{"compound": "zincblende gallium phosphide", "system": "nearest-neighbor V_P–H_i pair, charge +1, spin 1/2, about Cs symmetry, nucleus: Ga with 4 P at 2.36 to 2.38 Å, 3.87 Å from the atom with the most spin, mean of 2 alike", "method": "HSE06", "remark": "this charge is never the stable one; the isotropic part lacks core polarization", "⁶⁹Ga principal hyperfine coupling constant (smallest in magnitude) [MHz]": 68.3, "⁶⁹Ga principal hyperfine coupling constant (second largest in magnitude) [MHz]": 69.6, "principal value of A(⁶⁹Ga) with the greatest magnitude [MHz]": 79.6}
{"compound": "monoclinic hafnium oxide", "system": "nearest-neighbor Ba_Hf–Ta_Hf pair, ground-state configuration in each charge state", "method": "DD-r2SCAN", "remark": "the supercell may bias an open shell's anisotropy; not checked against measurements", "rate of change of the formation energy with equibiaxial tensile strain in (001), charge -2, Fermi level at the top of the valence band [meV/%]": -414, "slope of defect formation energy vs. tensile strain, uniaxial stress along [100], charge -2, Fermi level at the valence band edge [meV/%]": -200}
{"compound": "amorphous In-Ga-Zn oxide (In:Ga:Zn = 2:1:3)", "system": "O atom (bonded to 4 Zn; 3.65 Å from the defect) at an O vacancy (charge +2; the missing O was bonded to 2 Ga and 2 Zn; nearest metals Ga at 2.1 Å, Zn at 2.2 Å, Zn at 2.4 Å, Ga at 2.4 Å and Zn at 3.2 Å)", "method": "HSE06 on r2SCAN geometries", "remark": "such values missed their lab check; a learned potential made the glass", "¹⁷O C_Q [MHz]": 3.94}
{"compound": "amorphous Si3N4 terminated with 4.3 F atoms and 4.3 NH groups per nm²", "system": "etch step (*N)3SiF + CF4(g) → (*N)2SiF2 + *N(CF3) (CF4 breaking the Si-N back bond), attack on the 1.73 Å bond of the Si with pre-reaction bonds to F (1.58 Å) and N (1.73, 1.77, 1.80 Å), in a cell of 1.16 nm²", "method": "rev-vdW-DF2//r2SCAN+rVV10", "remark": "not checked against measurements; its edge-sharing tetrahedra may be unusually reactive; one patch of a glass that a learned potential made; one site of one small amorphous model; the surface is metastable, as it has a lower form", "E_rxn (product minus isolated reactants) [eV]": 0.66}
{"compound": "bare TiN(111), ending in Ti", "system": "surface Ti atom (bonded to 3 N, and to 2 O of the adsorbate; 0.1 Å above the adsorbate-free surface's top heavy atom) beside reacted RuO4 (split into Ru (on Ti) and 4 × O (on Ti)), θ = 1.08 nm⁻²", "method": "RPBE ΔSCF on r2SCAN+rVV10 geometries", "remark": "its lab check passed, but had no case like this; its calibration, in a metal, may not carry over; other products may be lower", "binding energy of the Ti 2p3/2 photoemission line (zero at the Fermi level, calibrated using one measured line) [eV]": 454.84}
{"compound": "amorphous In-Ga-Zn-O (In:Ga:Zn = 1:4:1)", "system": "Ga atom (bonded to 4 O; 3.19 Å from the defect) at interstitial H (charge -1; as a hydroxyl; nearest metals Ga at 2.4 Å, Ga at 2.4 Å, Ga at 2.5 Å, In at 2.6 Å and Ga at 2.8 Å)", "method": "LAK on r2SCAN geometries", "remark": "such values missed their lab check; a learned potential made the glass; metals trap two of the electrons, and in HSE06 such forms are almost never as stable as charge +1; includes a lasting rearrangement of the glass", "nuclear quadrupole coupling constant C_Q of ⁷¹Ga [MHz]": 19.0}
{"compound": "amorphous In-Ga-Zn oxide (In:Ga:Zn = 3:1:1)", "system": "In atom (bonded to 6 O; to 5 O without the defect; 3.76 Å from the defect) at interstitial H (charge -1; as H on metal; nearest metals In at 1.8 Å, In at 2.2 Å, In at 2.8 Å, Ga at 3.6 Å and In at 3.6 Å)", "method": "LAK on r2SCAN geometries", "remark": "such values missed their lab check, which had only other elements; a learned potential made the glass; the structure isn't a minimum in HSE06; usually not the lowest form at this charge; includes a lasting rearrangement of the glass", "indium-115 quadrupolar coupling C_Q [MHz]": -143}
{"compound": "pristine amorphous InGaZnO4 surface", "system": "one impact of a neutral 25 eV Cl atom, incident at 90° to the surface plane, undeflected path 0.86 Å from O and 1.02 Å from Zn, respectively 2.0 and 2.0 Å beneath the highest host atom, depth positive below that atom, target temperature 0 K", "method": "r2SCAN molecular dynamics", "remark": "one trajectory, not a mean; a learned potential made the glass", "potential energy change at 0.8 fs [eV]": -0.19, "potential energy change at 6.1 fs [eV]": -0.38, "potential energy change at 11.5 fs [eV]": -0.75, "potential energy change at 16.8 fs [eV]": -0.28, "potential energy change at 22.5 fs [eV]": 7.49, "potential energy change at 25.6 fs [eV]": 12.25}
{"compound": "amorphous Ga-Zn oxide (Ga:Zn = 1:1)", "system": "Zn atom (bonded to 4 O; 2.52 Å from the defect) at interstitial H (charge -1; as a hydroxyl; nearest metals Zn at 2.5 Å, Ga at 2.6 Å, Ga at 2.6 Å, Zn at 2.7 Å and Zn at 2.9 Å)", "method": "r2SCAN", "remark": "not checked against measurements; a learned potential made the glass; metals trap two of the electrons; without the cell's charged background, about 0.2 eV higher per unit of positive charge; with the core hole its sign may differ", "initial-state Zn 1s core-level binding energy shift relative to the Zn average in the defect-free film [eV]": 0.42, "Zn 1s BE shift (initial state only, same atom, defective minus pristine) [eV]": 0.12}
{"compound": "W_Ga near the a-SiO2/a-InGaZnO4 interface (model 2)", "system": "depth in a-InGaZnO4 = 1.8 Å, relative to interface 1", "method": "TASK", "remark": "one site in one model; shallow levels aren't counted; includes a wider rearrangement of the stack", "stable charge state across the a-InGaZnO4 band gap [e]": 3}
{"compound": "HCN adsorbed on Al-terminated NiAl(100)", "method": "detailed balance with unit sticking on RPBE//rev-vdW-DF2", "remark": "the same calculation in rev-vdW-DF2 missed its lab check on binding energies", "log10 of the desorption rate constant in s⁻¹ at 200 °C": -0.7, "log10 of the desorption rate constant in s⁻¹ at 300 °C": 2.4, "log10 of the desorption rate constant in s⁻¹ at 400 °C": 4.6}
{"compound": "zinc-blende ZnSe", "space_group": "F-43m", "system": "As on Se's site, charge -1, no free-carrier scattering", "method": "PBEsol (partly with r2SCAN force constants) + T-matrix and Boltzmann transport", "remark": "the same calculation in r2SCAN missed its lab check on dopants that give free carriers; the defect's scattering is probably a little low; the change in the bonds probably reaches beyond the atoms calculated", "threshold defect concentration (10% decrease in lattice thermal conductivity κ_lat, 300 K) [cm^-3]": 2.6e+20}
{"compound": "the reaction Ta(CH3O)5(NH)* → Ta(CH3O)5* + NH* on N-terminated ε-TaN(10-11)", "method": "r2SCAN+rVV10//rev-vdW-DF2", "remark": "the same calculation in rev-vdW-DF2 missed its lab check; a much lower path may exist", "E_a from the adsorbed reactant [eV]": 1.89}
{"compound": "Ru(0001) slab with an ordered (2×2) overlayer of O adatoms in threefold hcp positions (¼ monolayer)", "system": "adsorbed product of the step Si2Cl6 → SiCl3* + SiCl3* (SiCl3 = trichlorosilyl), θ = 0.99 nm⁻²", "method": "r2SCAN on r2SCAN+rVV10 geometries", "remark": "the product may have lower forms", "Φ (with adsorbate) [eV]": 4.89}
{"compound": "ruthenium monosilicide", "space_group": "Pm-3m, no. 221", "system": "free-standing [111] nanowire (d = 0.87 nm), periodic Ru12Si12 cell of 24 atoms, current parallel to the wire, at 300 K", "method": "r2SCAN", "remark": "not checked against measurements", "ballistic Landauer conductance [G₀]": 6.96, "area-specific ballistic conductance G_bal/A [×10¹⁵ S/m²]": 0.915, "area-normalized ballistic conductance relative to bulk": 2.10, "conductivity relative to bulk at the same constant relaxation time": 0.804}
{"compound": "single Zn_ad on Si(111) with all top-layer Si atoms singly Cl-terminated", "method": "PBEsol", "remark": "the same calculation in r2SCAN+rVV10 missed its lab check on barriers; a barrier under about 0.01 eV isn't resolved", "lowest hopping diffusion barrier [eV]": 0.007}
{"compound": "aqueous reaction of water with the SiO2 model cluster Si(OH)F2-OSiH3 that breaks the Si–O bond", "system": "microsolvated by 4 additional waters, in pure water, associative channel", "method": "PBE0-D3(BJ)/SMD//B3LYP-D4", "remark": "this method missed its lab check", "G(INT3, adduct) − G(separated reactants) at 25 °C [kJ mol⁻¹]": 41.8, "ΔG(separated reactants → product complex) at 25 °C [kJ mol⁻¹]": 13.5}
{"compound": "Ta(110) with 4.9×10¹⁴ Cl/cm² on its terrace", "system": "etch step *TaOCl + *Cl → TaOCl2(g) (the Ta is an adatom, and takes Cl from the terrace), 1.23 nm² slab cell", "method": "r2SCAN+rVV10", "remark": "not checked against measurements", "activation barrier [eV]": 0.49, "reverse activation barrier relative to an intermediate [eV]": 0.26}
{"compound": "ZnTe (space group F-43m) doped with 2.8×10²⁰ cm⁻³ Br occupying 1.56% of the Te sublattice", "system": "neutral dopant repeated periodically, cell clamped at the dopant-free r2SCAN+rVV10 lattice, SO coupling ignored", "method": "r2SCAN", "remark": "the same calculation in HSE06 missed its lab check; the sampled k-points may miss some valleys", "blue shift of the absorption edge of the undoped host at the same electron concentration in jellium [eV]": 0.530, "m*_e,opt of the undoped host at matched carrier density with jellium compensation [m_e]": 0.231, "bare plasma frequency ω_p of the dopant-free host with equally many electrons in jellium [eV]": 1.29}
{"compound": "CoSi2(110), Co/Si-terminated: cyclo[CH2CH2CH2CH2CH2]* → cyclo[CH2CH2CH2CH2CH]* + H*", "method": "r2SCAN+rVV10//rev-vdW-DF2", "remark": "the same calculation in rev-vdW-DF2 missed its lab check", "E_a from the adsorbed reactant [eV]": 1.03, "apparent activation energy relative to the gas-phase reactant [eV]": 0.43}
{"compound": "Si46N32C26H28 model of a-SiCN:H at 21 at% H", "system": "reaction Si-N + HCl → Si-Cl + H-N of one molecule with one Si-N bond, at one 1.73 Å bond picked as typical, with the attacked Si bonded to 1 H, 2 N and 1 C, and the leaving N to 3 Si at angles of 123° and 126° to the bond, in the product", "method": "r2SCAN+rVV10", "remark": "the glass is a bond-switching model; other bonds change too; the molecule splits at another bond first; the attacked bond doesn't fully break", "leaving-group distance d(Si–N_lg) at the attacked Si [angstrom]": 1.92, "internuclear distance r between the attacked silicon and the chlorine of the attacking molecule [angstrom]": 2.37, "distance d(Cl–H) between the molecule's Cl and the H being transferred [angstrom]": 1.94, "internuclear distance r from the migrating H to the leaving-group N [angstrom]": 1.03}
{"compound": "4H-silicon carbide", "system": "nearest-neighbor B_Si–Cl_C pair, 4H polytype, charge +1, spin 1/2, on the hexagonal site of C and the quasi-cubic site of Si, about C1 symmetry, nucleus: C with 4 Si at 1.83 to 1.91 Å, 1.83 Å from the atom with the most spin", "method": "HSE06", "¹³C hyperfine tensor eigenvalue with the smallest absolute value [MHz]": 27.9, "A(¹³C) principal value (second largest in magnitude) [MHz]": 28.1, "largest-magnitude principal component of the carbon-13 HFC tensor [MHz]": 32.8, "core-polarization contribution to the ¹³C isotropic hyperfine coupling constant [MHz]": 0.43}
{"compound": "third intermediate in the aqueous cleavage of the Si-Si bond of SiH2F-SiH3 (a cluster model of silicon) by NH2O⁻", "system": "3 further explicit waters, etchant at 1 mol/L, associative path; at this point: with the bond broken and a new group on the center", "method": "B3LYP-D4/C-PCM", "d(Si–Si) for the bond to the leaving group [angstrom]": 5.765}
{"compound": "ligand redistribution SiH3Br(g) + AlH3(g) → SiH4(g) + AlH2Br(g)", "method": "transition-state theory with Eckart tunneling on PW6B95-D3(BJ)//ωB97X-D3(BJ)", "remark": "not checked against measurements; overstated, as the saddle lies below the reactants", "log10(k_∞/cm³ molecule⁻¹ s⁻¹) at 100 °C": -11.9, "log10(k_∞/cm³ molecule⁻¹ s⁻¹) at 200 °C": -12.0, "log10(k_∞/cm³ molecule⁻¹ s⁻¹) at 300 °C": -12.1, "log10(k_∞/cm³ molecule⁻¹ s⁻¹) at 400 °C": -12.1}
{"compound": "ligand redistribution IrF6(g) + SiH2I2(g) → IrF5I(g) + SiH2FI(g)", "method": "ωB97X-D3(BJ)", "entropy of reaction at 298 K and 1 bar [J/(mol K)]": 29.7}
{"compound": "α-cristobalite SiO2(101) with 4.9 single silanols per nm²", "system": "etch step (*O)3SiF + H2O(g) → (*O)2SiF(OH) + *OH (H2O breaking the Si-O back bond; biaxially strained by -2%), 1.57 nm² cell", "method": "HSE06-D3(BJ)//r2SCAN+rVV10 with a CCSD(T) cluster correction", "remark": "not checked against measurements", "binding energy of the reactant to the surface (negative if bound) [eV]": -0.65, "E_rxn (product minus isolated reactants) [eV]": 0.10}
{"compound": "amorphous In-Ga-Zn-O (In:Ga:Zn = 2:1:2)", "system": "Zn atom (bonded to 4 O and 1 H; to 5 O without the defect; 1.67 Å from the defect) at an O vacancy holding one H (charge -1; as H on metal; the missing O was bonded to 1 Ga and 3 Zn; nearest metals Zn at 1.7 Å, Ga at 2.1 Å, Zn at 2.5 Å, Zn at 2.8 Å and In at 2.8 Å)", "method": "LAK on r2SCAN geometries", "remark": "such values missed their lab check; a learned potential made the glass; it may ionize in a larger cell; metals trap two of the electrons, and in HSE06 such forms are almost never as stable as charge +1", "C_Q(⁶⁷Zn) [MHz]": 24.9}
{"compound": "regular O atom (as a self-trapping site) near the interface of amorphous Al2O3 on amorphous InGa3Zn2O8", "system": "3.8 Å from interface 2 in a-Al2O3, coordinated by 2 Al", "method": "HISS", "remark": "one site in one model; shallow levels aren't counted", "stable charge state at the a-InGa3Zn2O8 VBM [e]": 1, "q(E_F = E_CBM), a-InGa3Zn2O8 [e]": 0.00}
{"compound": "bare GaAs(110)", "system": "N atom (bonded to 2 C and Ti, and to Ga of the surface; one of 2 alike) of intact adsorbed Ti(NMe2)4, coverage 0.74 per nm²", "method": "r2SCAN on r2SCAN+rVV10 geometries", "Bader effective charge of nitrogen in the ground state [e]": -1.26, "q_Bader(N) with the core hole (hole charge included) [e]": -1.22, "gain in QTAIM electron population of the adsorbate due to the core hole (exaggerates the charge transfer)": 0.29, "spread of initial-state N 1s binding-energy shifts over like sites (maximum minus minimum) [eV]": 0.16}
{"compound": "α-Al2O3(0001) with mixed termination after chlorination, 5.1 terminal Cl and 5.1 bridging OH per square nanometre", "system": "surface Al atom (bonded to 3 O and 2 Cl; 1.9 Å below the adsorbate-free surface's top heavy atom) beside the adsorbed product of the step O-H* + Zr(NMe2)4 → O-Zr(NMe2)3* + HNMe2, θ = 0.73 nm⁻²", "method": "HSE06 ΔSCF on r2SCAN+rVV10 geometries", "remark": "its lab check passed, but had no case like this; the product may have lower forms", "Al 2p3/2 binding energy shift relative to the substrate peak [eV]": 0.09}
{"compound": "rutile (titanium dioxide)", "system": "Co_Ti defect, total magnetization (μB): 1 for q = 0, 2 for q = -1, metastable minimum for q = -1", "method": "r2SCAN", "remark": "the same atoms are lower as another defect; a lower electronic state was found; depends on the cell's size; this method missed its lab check", "charge-state transition level (0/-) referenced to the VBM [eV]": 0.68, "charge-state transition level (0/-) under the CBM [eV]": 1.54}
{"compound": "bare Ir(111) slab", "system": "C atom (bonded to H, 2 C and Ir; one of 5 alike) of intact adsorbed (1,5-cyclooctadiene)(ethylcyclopentadienyl)iridium, θ = 0.63 nm⁻²", "method": "PBEsol ΔSCF on r2SCAN+rVV10 geometries", "remark": "not checked against measurements; partly dissociated, with a bond stretched by over 18%", "core-level C 1s binding-energy shift (relative to C bonded to H, 2 C and Ir in gaseous Ir(EtCp)(cod), a mean over 5 such atoms, after adding the adsorbate-free surface's work function) [eV]": -0.43}